| crystal | symmetry | system | theory | remark | calculated direct band gap [eV] |
|---|---|---|---|---|---|
| Ba$_4$Au$_2$SbP | #10 | with the lattice vectors of Ba$_4$Au$_2$AsP | PBE0-1/3 | doubtful | 1.525 |